Simulation summary

Formula  Case  Method  Remark  C 1s core ionization energy (relative to the vacuum level of the surface with no adsorbate, calibrated using one experimental peak) [eV]
a-Al2O3 with OH coverage of 7.2 nm⁻²  C atom (in CH3; bonded to 3 H, and to Al of the surface) of reacted AlMe3 (split into C2H6Al (on O) and CH3 (on Al)), adsorption density 0.90 nm⁻²  PBEsol ΔSCF on r2SCAN+rVV10 geometries  its lab check passed, but had no case like this; one small patch, and a learned potential made the glass; the surface is metastable, as it has a lower form; other products may be lower  287.73